First-principles data

* bare TiN(100) surface, reaction [C8H17O3P]H* + Ru(EtCp)2 → [C8H17O3P]Ru(EtCp)* + EtCpH (Ru(EtCp)2 = bis(ethylcyclopentadienyl)ruthenium) at a full inhibitor layer of octylphosphonic acid (bound by OctPO3H2 → PC8H18O3* + ½ H2; 5.0 per nm²), less one molecule per cell,, 1.78 nm² surface unit cell: rev-vdW-DF2//r²SCAN+rVV10 (remark: not checked against measurements; a lower path may exist; from a constrained structure, not a true saddle; its electronic state is in doubt) activation energy from the adsorbed state 7.96 eV
* amorphous HfO2 with 6.7 OH per nm², reaction OH* + Hhfac → hfac* + H2O (Hhfac = hexafluoroacetylacetone (enol)), 1.19 nm² cell: r²SCAN+rVV10 (remark: one patch of a glass that a learned potential made) zero-point energy difference between the transition state and the separated reactants 0.01 eV
* bare cubic TaN(100), distorted, trimethoxy(propyl)silane adsorbed, 1.54 nm² cell, gas at 10 Pa: transition-state theory on rev-vdW-DF2//r²SCAN+rVV10 (remark: not checked against measurements; a structure isn't fully relaxed; its electronic state is in doubt; the ideal slab's distortion is peculiar to this cell) log10 θ_eq of the intact molecule at 250 °C, neglecting reactions 0.0
* Cu (111), bare, reaction Ru(EtCp)(NC4H4) → C11H12NRu* + H* (by C-H scission; Ru(EtCp)(NC4H4) = (ethylcyclopentadienyl)(pyrrolyl)ruthenium) at a full inhibitor layer of butanethiol (bound by BuSH → C4H9S* + ½ H2; 6.1 per nm²), less one molecule per cell,, cell footprint 1.48 nm², gas pressure set to 10 Pa: transition-state theory on rev-vdW-DF2//r²SCAN+rVV10 (remark: not checked against measurements; assumes that the H is carried off; with estimated vibrations) base-10 logarithm of the per-site net rate in s⁻¹ at 150 °C, assuming no competing reactions -30.5, base-10 logarithm of the per-site net rate in s⁻¹ at 250 °C, assuming no competing reactions -24.8, base-10 logarithm of the per-site net rate in s⁻¹ at 350 °C, assuming no competing reactions -20.8
* Co native oxide surface model: wurtzite CoO(0001), 5.7 OH/nm², all bridging, reaction MoCl5 → MoCl4* + Cl* at a full inhibitor layer of 3-hexyne (bound by hexyne + H* → C6H11*; 2.8 per nm²), less one molecule per cell,, cell footprint 1.40 nm², gas pressure set to 10 Pa: transition-state theory on optB88-vdW//r²SCAN+rVV10 (remark: not checked against measurements; this method nearly closes the oxide's gap; with estimated vibrations) activation energy for reaction out of the adsorbed state from the Arrhenius equation at 400 °C 0.09 eV, log10 of the surface reaction rate constant relative to the adsorbed state, k in s⁻¹, T = 400 °C 12.5, log10 of forward reaction events per site per second at 400 °C, disregarding the reverse reaction 4.1
* Mo (110), bare, reaction MoF6 → MoF6* (between the inhibitors) at a full inhibitor layer of trimethoxy(propyl)silane (bound by Si(nPr)(OMe)3 → SiC5H13O2* + CH2O* + ½ H2; 2.0 per nm²), cell footprint 1.54 nm², gas pressure set to 10 Pa: transition-state theory on r²SCAN+rVV10 (remark: not checked against measurements; from a constrained structure, not a true saddle; other bonds change too; the top may be a constrained point on the way into the layer; with estimated vibrations) log10(k_−1/s⁻¹) for the reverse step at 400 °C -5.1
* bare NiAl(110) surface, reaction Hf(NEtMe)4 → Hf(NEtMe)3* + NEtMe* (Hf(NEtMe)4 = tetrakis(ethylmethylamido)hafnium), 0.92 nm² surface unit cell: r²SCAN+rVV10 (remark: crowded by its periodic images) q_B(reacting Hf, TS) from Bader charge analysis 2.24 e, q_B(reacting N, TS) from Bader charge analysis -1.39 e
* clean CoSi2(111) surface with Si-Co-Si trilayer termination, reaction [C4H9S]* + MoCl5 → Cl* + [C4H9S]MoCl4 at a full inhibitor layer of butanethiol (bound by BuSH → C4H9S* + H*; 3.6 per nm²), cell footprint 1.10 nm², gas pressure set to 10 Pa: transition-state theory on optB88-vdW//r²SCAN+rVV10 (remark: not checked against measurements; each molecule is taken to wait as the bound ion; with estimated vibrations) log10 of the reaction probability per surface collision at 400 °C -7.5
* Si(100)-(2×1), with one Cl on each dimer atom, reaction MoCl5 → MoCl4* + Cl* (opening one of the surface's Si-Si bonds), 1.18 nm² cell: optB88-vdW//r²SCAN+rVV10 (remark: r2SCAN+rVV10 missed its lab check on barriers; a spin crossing wasn't calculated) activation energy from the adsorbed state 1.75 eV, energy of the transition state with respect to the separated reactants 1.24 eV
* a-WO3 surface (4.1 OH nm⁻²) representing the native oxide of tungsten, reaction O-H* + HfCl4 → O-HfCl3* + HCl at a full inhibitor layer of trimethoxy(propyl)silane (bound by Si(nPr)(OMe)3 + H* → SiC5H13O2* + CH4O; 2.0 per nm²), less one molecule per cell,, cell footprint 1.46 nm², gas pressure set to 10 Pa: transition-state theory on ωB97M-V//r²SCAN+rVV10 (remark: not checked against measurements; an unconfirmed saddle; one patch of a glass that a learned potential made; with estimated vibrations) activation energy for reaction out of the adsorbed state from the Arrhenius equation at 250 °C 1.52 eV, log10 of the surface reaction rate constant relative to the adsorbed state, k in s⁻¹, T = 250 °C -1.5, log10 of the reaction probability per surface collision at 250 °C -2.5
* amorphous SiO2 with 4.1 OH per nm², carrying the product of O-H* + Ru(cymene)(chd) → O-Ru(cymene)(chd·H)*, reaction Ru(cymene)(chd·H)* + H2 → RuH(cymene)* + chd·H2, 1.45 nm² cell, gas at 10 Pa: transition-state theory on ωB97M-V//r²SCAN+rVV10 (remark: not checked against measurements; a higher saddle may lie on the way; a lower path may exist; a structure isn't fully relaxed; one patch of a glass that a learned potential made; the precursor's own reaction is doubtful; the slab has a lower form; with estimated vibrations) base-10 logarithm of the per-site net rate in s⁻¹ at 150 °C, assuming no competing reactions -13.8, base-10 logarithm of the per-site net rate in s⁻¹ at 250 °C, assuming no competing reactions -10.6, base-10 logarithm of the per-site net rate in s⁻¹ at 350 °C, assuming no competing reactions -8.5, base-10 logarithm of the per-site net rate in s⁻¹ at 450 °C, assuming no competing reactions -6.9
* bare W(110), reaction [C6H6N]* + HfCp2Cl2 → Cl* + [C6H6N]Hf(C5H5)2Cl* (HfCp2Cl2 = dichlorobis(cyclopentadienyl)hafnium) at a full inhibitor layer of aniline (bound by aniline → C6H6N* + ½ H2; 2.7 per nm²), less one molecule per cell,, 1.48 nm² cell: optB88-vdW//r²SCAN+rVV10 (remark: not checked against measurements) final-state energy with products adsorbed, relative to reactants at infinite separation -1.04 eV
* clean TiN(100) versus NH2/NH-terminated amorphous Si3N4 (4.3 and 4.3 nm⁻², respectively), initial uptake of (ethylcyclopentadienyl)(pyrrolyl)ruthenium with no inhibitor, precursor pressure at the surface 10 Pa: transition-state theory on r²SCAN+rVV10 (no better than guessing on published processes) (remark: this method missed its lab check on sticking probabilities; first steps on ideal surfaces, not a film's selectivity; one patch of a glass that a learned potential made; the slab has a lower form; this approach missed its lab check on selectivity; uptake on Si3N4 may be too high; uptake on TiN(100) may be too high) log₁₀(r(TiN(100))/r(Si3N4)), T = 150 °C 9.8, log₁₀(r(TiN(100))/r(Si3N4)), T = 250 °C 8.8, log₁₀(r(TiN(100))/r(Si3N4)), T = 350 °C 8.0
* non-crystalline Si3N4 with 4.3 surface NH2 and 4.3 surface NH per square nanometer, reaction N-H* + Ru(EtCp)2 → N-Ru(EtCp)* + EtCpH (Ru(EtCp)2 = bis(ethylcyclopentadienyl)ruthenium) at a full inhibitor layer of 1,2-ethanedithiol (bound by ethanedithiol + NH2* → C2H5S2* + NH3; 3.4 per nm²), 1.16 nm² surface unit cell: r²SCAN+rVV10 (remark: not checked against measurements; an unconfirmed saddle; its edge-sharing tetrahedra may be unusually reactive; one patch of a glass that a learned potential made; the reference layer relaxed to a lower form; the slab has a lower form) energy of the transition state with respect to the separated reactants 2.71 eV, transition-state energy difference between the inhibited and uninhibited surfaces (inhibited − uninhibited, each at its best site) 1.10 eV
* (0001)-oriented 4H-SiC whose topmost Si atoms each carry one chemisorbed H, reaction Si-H* + Ru(tmm)(CO)3 → Si-Ru(CO)3(tmm·H)* (Ru(tmm)(CO)3 = tricarbonyl(trimethylenemethane)ruthenium), 0.98 nm² surface unit cell: r²SCAN+rVV10 (remark: not checked against measurements; on the hexagonally stacked one of this polytype's two terraces) final-state energy with products adsorbed, relative to reactants at infinite separation -0.01 eV
* pristine Ru(0001) compared to a-SiO2 with a surface OH density of 4.1 per nm², initial uptake of bis(hexafluoroacetylacetonato)copper with no inhibitor, precursor pressure at the surface 10 Pa: transition-state theory on optB88-vdW//r²SCAN+rVV10 (no better than guessing on published processes) (remark: r2SCAN+rVV10 missed its lab check on sticking probabilities; first steps on ideal surfaces, not a film's selectivity; one patch of a glass that a learned potential made; the slab has a lower form; this approach missed its lab check on selectivity; uptake on Ru(0001) may be too high) log10 of the uptake rate ratio of Ru(0001) to SiO2 at 250 °C 1.2, log10 of the uptake rate ratio of Ru(0001) to SiO2 at 350 °C 1.8